With r2SCAN meta-GGA, we obtain for AuBi2 (space group Pa-3) a K$_{0}$ of 70 GPa.
With r2SCAN meta-GGA, we obtain for a (110)-oriented cubic HfRh$_{3}$B surface (space group Pm-3m, no. 221) a γ$_{surf}$ of 2.35 J m⁻².
Calculations on rhombohedral ordered Zr$_{0.8}$Ti$_{0.2}$C (space group R-3m, no. 166) with r2SCAN meta-GGA yield a formation energy from the elements of -0.96 eV atom⁻¹.
With r2SCAN meta-GGA, we obtain for a (110)-oriented cubic Ni$_{2}$NbAl surface (space group Fm-3m, no. 225) (remark: on (110), with the saddle 0.41 eV below the gas) a kinetic barrier to dissociative adsorption of NH$_{3}$ gas with the r2SCAN meta-GGA of 0.00 eV.
With RPBE, we obtain for a (111)-oriented cubic Zr$_{4}$Os$_{2}$N surface (space group Fd-3m, no. 227) (slab: large) a RPBE-calculated oxygen adsorption energy ΔE_O* of -3.027 eV.
Calculations on a (110)-oriented monoclinic BaTeO$_{4}$ surface (space group P2$_{1}$/c, no. 14) with r2SCAN meta-GGA yield a γ$_{surf}$ of 0.56 J m⁻².
Calculations on cubic GaAl$_{26}$P$_{27}$ (space group F-43m, no. 216) with B3LYP yield a computed band gap of 2.99 eV.
Calculations on a (141)-oriented orthorhombic La$_{2}$Zn$_{2}$O$_{5}$ surface (space group Pnma, no. 62) with r2SCAN meta-GGA yield a γ$_{surf}$ of 1.08 J m⁻².
With HSE06 hybrid DFT, we obtain for orthorhombic Ra$_{4}$Ti$_{3}$O$_{10}$ (space group Fmm2, no. 42) a computed band gap of 4.26 eV.
With r2SCAN meta-GGA, we obtain for a (110)-oriented orthorhombic Mn$_{3}$Fe surface (space group Immm, no. 71) a γ$_{surf}$ of 2.14 J m⁻².
Calculations on NdCu4Si2 (space group Cmmm, orthorhombic) with r2SCAN meta-GGA yield a spin polarization of the current (negative for minority spin) of 0.00 %, a smallest principal plasma frequency of 5.53 eV, a plasma frequency maximized over polarization directions of 6.62 eV, a ρ$_{0λ}$ of 12.0 10⁻¹⁶ Ω m², a ρλ along the best axis of 10.5 10⁻¹⁶ Ω m² and a ρλ along the worst axis of 13.8 10⁻¹⁶ Ω m².
With r2SCAN meta-GGA, we obtain for Ti5TaC3 (space group C2/m) (remark: 69% if the elements aren't told apart) a largest {hkl} Wulff area fraction of 50 %.